DFT results

## short-circuited Mo(110)/Pca2_1-Hf0.5Zr0.5O2(001)/Mo(110) heterostructure, 8 cation planes thick, ordered alloy, bcc Mo strained to fit the film, abrupt single-domain model, polarization counted from cubic fluorite, with 1/2 H added for each outermost cation at its top interface, polarized away from the top interface, at the interface that the polarization points toward
r2SCAN+rVV10 results
remark: not checked against measurements; the film reconstructed here
areal density of contacts from the film's O to the electrode's Mo: 11.4 per nm²
shortest length of contacts from the film's O to the electrode's Mo: 2.10 Å
mean length of contacts from the film's O to the electrode's Mo: 2.17 Å
areal density of contacts from the film's Hf to the electrode's Mo: 15.1 per nm²
shortest length of contacts from the film's Hf to the electrode's Mo: 2.78 Å
mean length of contacts from the film's Hf to the electrode's Mo: 3.33 Å

## clean ruthenium (0001) surface, HfCl4 adsorbed on a full inhibitor layer of hexanethiol (bound by HexSH → C6H13S* + ½ H2; 5.7 per nm²), less one molecule per cell,, 1.57 nm² supercell, gas pressure 10 Pa
transition-state theory on rev-vdW-DF2//r2SCAN+rVV10 results
remark: not checked against measurements; with estimated vibrations
log10 of the equilibrium fractional coverage by the intact molecule, ignoring reactions (250 °C): -9.2

## hydroxylated rutile SnO2(110), with 4.7 terminal OH and 4.7 bridging OH per nm², reaction OH* + BuSH → SBu* + H2O (BuSH = butanethiol), 1.29 nm² supercell, gas pressure 10 Pa
transition-state theory on rev-vdW-DF2//r2SCAN+rVV10 results
remark: this method missed its lab check on sticking probabilities; sensitive to the slab's thickness
Arrhenius activation energy of the reaction from the adsorbed state (250 °C): 1.12 eV
log10 of the rate constant of the reaction from the adsorbed state in s⁻¹ (250 °C): 0.6
log10 of the reverse rate constant in s⁻¹ (250 °C): 0.5
log10 of the reaction probability per collision (250 °C): -11.8

## a-In–Ga–Zn–O with cation ratio In:Ga:Zn = 2:1:3, In atom (with a share of the trapped electrons; neighbours O at 2.11, 2.13 and 2.17 Å; nearest metal Zn at 2.63 Å; 1.23 Å from the defect) at an O vacancy (charge 0; the missing O was bonded to 1 In and 2 Zn; nearest metals In at 1.2 Å, Zn at 2.3 Å, Zn at 2.4 Å, In at 3.0 Å and Zn at 3.1 Å)
LAK ΔSCF on r2SCAN geometries results
remark: not checked against measurements; a learned potential made the glass; includes a lasting rearrangement of the glass
core-level In 3d binding-energy shift (relative to its element's mean in the defect-free film): -0.06 eV

## amorphous Al2O3 on amorphous InGaZnO4, O atom (bonded to 1 Ga at 1.85 Å and 2 Zn at 1.90 to 1.95 Å; 4.6 Å from the defect's centre; 1.7 Å into the amorphous InGaZnO4 from the interface) at an O vacancy with added N (charge -1; 2.5 Å into the amorphous InGaZnO4 from the interface) in a stack
HSE06 hybrid DFT results
remark: one small model of the interface; includes a wider rearrangement of the stack
intrinsic-atomic-orbital (IAO) charge of O (ground state): -1.13 e

## tetragonal Cu2As (space group P4/nmm, tetragonal)
RPBE + Boltzmann transport results
remark: the same calculation in r2SCAN missed its lab check
phonon-limited resistivity at 295 K (along a): 16.0 μΩ cm
phonon-limited resistivity at 295 K (along c): 20.0 μΩ cm
phonon-limited resistivity at 295 K (averaged over directions): 17.1 μΩ cm

## gas-phase dissociative electron attachment e⁻ + GaMe2Cl → GaMeCl + CH3⁻
PBE0-D3(BJ)//ωB97X-D3(BJ) results
remark: not checked against measurements
thermochemical threshold energy at 0 K: 3.17 eV

## a-In–Ga–Zn–O with cation ratio In:Ga:Zn = 5:1:3, Zn atom (bonded to 4 O at 1.99 to 2.18 Å), pristine, quenched model 3
LAK on r2SCAN geometries results
remark: such values missed their lab check; a learned potential made the glass
quadrupole coupling C_Q of ⁶⁷Zn: 37.5 MHz

## low-density a-InGaZnO4 (ρ = 5.24 g/cm³), Zn atom (bonded to 4 O; 3.87 Å from the defect) at interstitial H (charge -1; as a hydroxyl; nearest metals Zn at 2.4 Å, In at 2.6 Å, In at 3.0 Å, Ga at 3.2 Å and Ga at 3.2 Å)
HSE06 on r2SCAN geometries results
remark: such values missed their lab check; a learned potential made the glass; metals trap two of the electrons, and in HSE06 such forms are almost never as stable as charge +1; includes a lasting rearrangement of the glass; the sign means little, as η is near 1
quadrupole coupling C_Q of ⁶⁷Zn: 25.4 MHz

## baddeleyite-type hafnium oxide, interstitial N atom (N_i), μ_tot(q = 0) = 1 μB, μ_tot(q = -1) = 0 μB
HISS + one-dimensional multiphonon theory with HSE06 coupling results
remark: the host also self-traps holes; other routes probably dominate; near or past the s-wave limit, so it only shows fast capture; depends on where the coupling is taken; such values missed their lab check badly, and real capture can be far faster
direct multiphonon capture cross-section at 300 K (hole capture at charge -1): 3.6e-18 cm²

## Se-site O in free-standing InSe single layer
HSE06 hybrid DFT results
remark: such sites, shapes and spins missed their lab check
net spin moment (charge 0): 0.0 μB
distance from the O atom to its nearest neighbour, In (charge 0): 2.15 Å
Bader charge of the O atom (charge 0): -1.27 e

## gas-phase reaction SeMe(NEtMe) → SeMe + NEtMe
PBE0-D3(BJ) results
Se-N distance to the leaving ligand in the reactant: 1.843 Å
total Wiberg-Mayer bond order to the leaving ligand: 0.95
relaxed force constant of the bond that breaks: 276 N/m
Bader charge on the leaving ligand in the reactant: -0.34 e
electronic dissociation energy to unrelaxed fragments: 222 kJ/mol

## the gas-phase ion-pair formation e⁻ + EtC≡CEt → CH3CH2CC⁻ + C2H5⁺ + e⁻, parent molecule: 3-hexyne
r2SCAN-D4//ωB97X-D3(BJ) results
remark: not checked against measurements
thermochemical threshold energy at 0 K: 10.62 eV

## Hf on Zn's site with added H near the interface of amorphous HfO2 on amorphous InGaZn4O7, 2.1 Å into the amorphous InGaZn4O7 from interface 1
r2SCAN meta-GGA results
remark: one site in one model; shallow levels aren't counted
stable charge across the gap of amorphous InGaZn4O7: 3 e

## gaseous MoO2(NMe2), name: (dimethylamido)dioxomolybdenum
ωB97M-V//ωB97X-D3(BJ) results
remark: not checked against measurements
vertical ionization energy: 8.38 eV
adiabatic ionization energy: 8.09 eV
vertical electron affinity: 1.44 eV
adiabatic electron affinity: 1.62 eV
anion vertical detachment energy: 1.68 eV

## polar orthorhombic (Pca21) HfO2 with Al on 12.5% of the cation sites, Ti on 6.25% of the cation sites and compensating vacancies on 3.12% of the O sites, stress-free, one quasi-random Hf26Al4Ti2O62 cell
DFT-LDA results
mean static permittivity (at fixed strain): 27.1
static permittivity along the long axis a (at fixed strain): 19.6
static permittivity along b (at fixed strain): 25.9
static permittivity along the polar axis c (at fixed strain): 35.7